- gas-phase negative ion formation via e⁻ + AlH2(SiH3) → AlH(SiH3)⁻ + H: ωB97M-V//ωB97X-D3(BJ) (remark: not checked against measurements) thermochemical threshold energy at 0 K 1.98 eV
- the gas-phase dissociative ionization e⁻ + InF(NH2) → In(NH2) + F⁺ + 2 e⁻: CCSD(T)//ωB97X-D3(BJ) (remark: not checked against measurements) thermochemical threshold energy at 0 K 20.42 eV
- reaction BCl2(OSiH3)(g) + e⁻ → BCl(OSiH3)⁻(g, rearranged) + Cl(g): CCSD(T)//ωB97X-D3(BJ) (remark: not checked against measurements) thermochemical threshold energy at 0 K 2.51 eV
- gas-phase dissociative ionization e⁻ + Fe(C2Me2)(CO)3 → Fe(CO)3⁺ + MeC≡CMe + 2 e⁻, C2Me2: 2-butyne: r2SCAN-D4//ωB97X-D3(BJ) (remark: not checked against measurements) thermochemical threshold energy at 0 K 9.95 eV